LAK on r2SCAN geometries predicts that a Zn atom (bonded to 4 O; 3.65 Å from the defect) at interstitial H (charge -1; as a hydroxyl; nearest metals Zn at 2.5 Å, Ga at 2.6 Å, Ga at 2.6 Å, Zn at 2.7 Å and Zn at 2.9 Å) in amorphous Ga-Zn-O with Ga:Zn = 1:1 (remark: such values missed their lab check; a learned potential made the glass; metals trap two of the electrons; the sign means little, as η is near 1) has a quadrupole coupling C_Q of ⁶⁷Zn of -27.4 MHz.
r2SCAN meta-GGA gives a Zn atom (bonded to 3 O; to 4 O without the defect; 2.68 Å from the defect) at an O vacancy holding one H (charge -1; as H on metal; the missing O was bonded to 1 Ga and 3 Zn; nearest metals Zn at 1.9 Å, Zn at 2.0 Å, Ga at 2.1 Å, Zn at 2.7 Å and Ga at 2.8 Å) in a-In–Ga–Zn–O with cation ratio In:Ga:Zn = 1:3:6 (remark: such values missed their lab check; a learned potential made the glass; metals trap two of the electrons, and in HSE06 such forms are almost never as stable as charge +1) a quadrupole coupling C_Q of ⁶⁷Zn of 52.0 MHz and a field-gradient asymmetry η of 0.13.
LAK on r2SCAN geometries gives a Zn atom (bonded to 4 O at 1.90 to 2.01 Å) in amorphous In-Ga-Zn oxide (In:Ga:Zn = 5:1:3) (defect-free, quenched sample 5) (remark: such values missed their lab check; a learned potential made the glass) a quadrupole coupling C_Q of ⁶⁷Zn of -16.5 MHz.
LAK on r2SCAN geometries predicts that a Zn atom (bonded to 4 O at 1.94 to 2.11 Å) in amorphous In-Zn oxide (In:Zn = 1:1) (defect-free, quenched sample 5) (remark: such values missed their lab check; a learned potential made the glass) has a quadrupole coupling C_Q of ⁶⁷Zn of 19.4 MHz.